DFT results

* BaAu2GeS2Se2 (P21212): MACE-MPA-0 (machine-learned potential) mean atomic volume 28 Å3/atom
* ordered Mg0.75Hg0.25Se (P-43m): r²SCAN mean atomic volume 27 Å3/atom
* TiAu2Al (Fm-3m): MACE-MPA-0 (machine-learned potential) mean atomic volume 17 Å3/atom
* WCo3Al2 (P4/mmm): PET-OMat-S (machine-learned potential) mean atomic volume 12 Å3/atom
* Sc4AgCu (P4/mmm): GGA-PBEsol mean atomic volume 20 Å3/atom
* Mo2Cr (P-3m1): SOGGA mean atomic volume 14 Å3/atom
* Ta5Nb6Pd (Immm): MACE-MPA-0 (machine-learned potential) mean atomic volume 18 Å3/atom
* Fe2Co7Al3 (Immm): PET-OMat-S (machine-learned potential) mean atomic volume 11 Å3/atom
* KTlSe2 (I4/mcm): SevenNet-0 (machine-learned potential) mean atomic volume 31 Å3/atom
* YRu4As12 (Im-3): GGA-PBEsol mean atomic volume 18 Å3/atom
* InGeS3 (C2/m): r²SCAN+D3(BJ) mean atomic volume 23 Å3/atom
* ordered HgAl0.5Ga1.5Se2 (Cm): GGA-PBEsol mean atomic volume 26 Å3/atom
* CaP2 (P21/m): optB88-vdW mean atomic volume 21 Å3/atom
* MgLu2TiO6 (R-3): HSE mean atomic volume 11 Å3/atom
* MgPt5Pd2 (I4/mmm): r²SCAN mean atomic volume 15 Å3/atom
* MgIn2CuAl3Ge2 (Amm2): HSE12s mean atomic volume 19 Å3/atom
* Li3Al2GaS6 (Cm): vdW-DF3-opt1 mean atomic volume 17 Å3/atom
* KCdFBr2 (P21/m): HSE mean atomic volume 30 Å3/atom
* HfTa2SiGe (Pmc21): r²SCAN mean atomic volume 17 Å3/atom
* PdAu2 (R-3m): PET-OMAD-S (machine-learned potential) mean atomic volume 16 Å3/atom
* La2PdO2 (I4/mmm): MACE-MPA-0 (machine-learned potential) mean atomic volume 21 Å3/atom
* SrMg5TeSe5 (P1): PET-OMAD-S+D3(BJ) (machine-learned potential) mean atomic volume 22 Å3/atom
* ordered CaAl0.25Ga0.75AsO (Cm): r²SCAN mean atomic volume 19 Å3/atom
* SnPt2Se6 (P-31m): optB88-vdW mean atomic volume 25 Å3/atom